## Bi₂FeAlO₆ [C2/m, #12], under an applied pressure of 2 GPa
PBE+U results
remark: doubtful: the result may owe much to the strain of another method's geometry
density of states within about 0.2 eV of the Fermi level: 0.032 states/eV per atom
spin polarisation near the Fermi level: 36.25 %
largest spin moment on one atom: 4.217 μB

## ordered ReS₁.₅Se₀.₅ [P3m1, #156]
r2SCAN meta-GGA results
density of states within about 0.2 eV of the Fermi level: 0.751 states/eV per atom

## FePdB₂ [I-4m2, #119], with the lattice vectors of FeNiB₂
DFT (PBEsol) results
density of states within about 0.2 eV of the Fermi level: 0.587 states/eV per atom
spin polarisation near the Fermi level: -70.76 %
largest spin moment on one atom: 0.710 μB

## ordered Zr₀.₅Ti₀.₅Si₂ [F222, #22], +4.5% [100]/[010] shear strain
DFT (PBE) results
density of states within about 0.2 eV of the Fermi level: 0.354 states/eV per atom
energy relative to the unstrained cell: 9.435 meV/atom
shear stress: 4.325 GPa

## Li₂Cl₃ [R-3c, #167]
AM05 results
density of states within about 0.2 eV of the Fermi level: 1.024 states/eV per atom

## TiNbO₄ [Cmmm, #65]
r²SCAN+rVV10 results
density of states within about 0.2 eV of the Fermi level: 0.574 states/eV per atom

## Ti₂VMoSi₄ [Pmm2, #25]
vdW-DF-cx results
density of states within about 0.2 eV of the Fermi level: 0.607 states/eV per atom

## Ni₃Sn₄ [C2/m, #12], (001) biaxial strain, ε = +0.5%
DFT (PBE) results
density of states within about 0.2 eV of the Fermi level: 0.445 states/eV per atom
energy relative to the unstrained cell: 0.398 meV/atom
mean in-plane stress, positive in tension: 0.774 GPa